Computed values

The recoil ejection of CuBr from the surface of initially bare Cu(111), then modified (added Br: 4.6 per nm²) (kick along the outward normal to the group CuBr as a whole with ligands that it shared with its neighbours, which has 9 Cu-Cu and 2 Br-Cu bonds to the surface and whose Cu lies 2.02 Å below the highest atom, 0.66 nm² cell at 0 K, one trajectory after a recoil of 5.127 eV) was studied in r²SCAN molecular dynamics, where its gain in potential energy (at 234.66 fs) equals 4.14 eV and its gain in potential energy (at 342.28 fs) equals 4.34 eV.
Within r²SCAN molecular dynamics, the recoil ejection of HfBr from the surface of hydroxylated monoclinic HfO2(001), with 7.6 bridging OH per nm², then modified (OH replaced by Br: 5.7 per nm²) (kick along the outward normal to the group HfBr as a whole with ligands that it shared with its neighbours, which has 4 Hf-O, 1 Hf-Br and 1 Br-Hf bonds to the surface and whose Hf lies 2.67 Å below the highest atom, 1.06 nm² cell at 0 K, one trajectory after a recoil of 15.82 eV) (remark: may be off, as the trajectory didn't conserve energy well) is found to have a gain in potential energy (at 167.8 fs) of 10.42 eV, a gain in potential energy (at 214.3 fs) of 10.02 eV, a gain in potential energy (at 274.3 fs) of 9.96 eV, a gain in potential energy (at 332.8 fs) of 10.01 eV, a gain in potential energy (at 424.3 fs) of 9.75 eV and a gain in potential energy (at 487.3 fs) of 10.62 eV.
Within r²SCAN molecular dynamics, one impact of a neutral 50 eV Ar atom on Si(100)-(2×1), with one Cl on each dimer atom (incident at 30° from the normal, on a line that passes 1.19 Å from Cl 1.9 Å above the top and 1.03 Å from Si 1.2 Å below the top, slab at 0 K, depths below the host's highest atom, negative above it) (remark: one trajectory, not a mean) is found to have a gain in potential energy (at 23.1 fs) of 9.16 eV, a gain in potential energy (at 28.3 fs) of 5.23 eV, a gain in potential energy (at 60.5 fs) of 16.50 eV, a gain in potential energy (at 132.5 fs) of 32.19 eV, a gain in potential energy (at 211.2 fs) of 28.19 eV and a gain in potential energy (at 298 fs) of 24.25 eV.
One impact of a neutral 25 eV Ar atom on bare amorphous Al2O3 (incident along the normal, aimed at a point 0.1 Å from the highest atom, which is O, on a line that passes 0.10 Å from O at the top and 1.49 Å from Al 0.5 Å below the top, slab at 0 K, depths below the host's highest atom, negative above it) was studied in r²SCAN molecular dynamics (remark: the total energy wasn't well conserved; one trajectory, not a mean; a learned potential made the glass), where its gain in potential energy (at 338.8 fs) equals 7.95 eV.
Within r²SCAN molecular dynamics, the recoil ejection of SiO(CH3) from the surface of (101) face of α-cristobalite SiO₂ with 4.9 OCH₃ per square nanometre (31.68 eV center-of-mass recoil of SiO(CH₃) along the outward normal, with its Si atom 3.33 Å below the highest atom and 3 Si-O bonds to the substrate, cell area 1.63 nm², T = 0 K, one trajectory) is found to have a gain in potential energy (at 5.3 fs) of 2.93 eV, a gain in potential energy (at 10.56 fs) of 7.51 eV, a gain in potential energy (at 16.57 fs) of 11.64 eV, a gain in potential energy (at 24.12 fs) of 14.60 eV, a gain in potential energy (at 31.28 fs) of 16.32 eV and a gain in potential energy (at 40.07 fs) of 18.01 eV.
The recoil ejection of SiHO from the surface of 2×1 reconstructed Si₀.₅Ge₀.₅(100) surface, each dimer atom bearing one H, with O added at a density of 0.8 per square nanometre (kick along the outward normal to the group SiHO as a whole with ligands that it shared with its neighbours, which has 1 Si-Si, 1 Si-Ge and 1 O-Si bonds to the surface and whose Si lies 1.38 Å below the highest atom, 1.22 nm² cell at 0 K, one trajectory after a recoil of 10.59 eV) was studied in r²SCAN molecular dynamics, where its gain in potential energy (at 8.12 fs) equals 1.70 eV, its gain in potential energy (at 17.01 fs) equals 4.01 eV, its gain in potential energy (at 27.51 fs) equals 5.66 eV, its gain in potential energy (at 41.01 fs) equals 6.36 eV, its gain in potential energy (at 54.51 fs) equals 6.58 eV and its gain in potential energy (at 71.01 fs) equals 6.69 eV.
One impact of a neutral 35 eV Ar atom on bare TiN(100) (incident along the normal, on a line that passes 1.08 Å from N at the top and 1.12 Å from Ti 0.2 Å below the top, slab at 0 K, depths below the host's highest atom, negative above it) was studied in r²SCAN molecular dynamics (remark: one trajectory, not a mean), where its gain in potential energy (at 30.2 fs) equals 17.47 eV, its gain in potential energy (at 50.6 fs) equals 20.83 eV, its gain in potential energy (at 104.2 fs) equals 21.12 eV, its gain in potential energy (at 135.1 fs) equals 14.65 eV, its gain in potential energy (at 149.7 fs) equals 12.17 eV and its gain in potential energy (at 178.3 fs) equals 13.23 eV.
One impact of a neutral 75 eV Ar atom on clean Mo(110) surface (arriving at 90° to the surface plane, directed at a point 0.1 Å from the center of the broadest gap among the uppermost atoms, line of approach 1.56 and 1.72 Å from two top molybdenum atoms, target at 0 K, depths beneath the host's outermost atom, negative toward the vacuum) was studied in r²SCAN molecular dynamics (remark: one trajectory, not a mean), where its gain in potential energy (at 305.7 fs) equals 32.98 eV, its gain in potential energy (at 349.4 fs) equals 32.58 eV and its gain in potential energy (at 685 fs) equals 21.56 eV.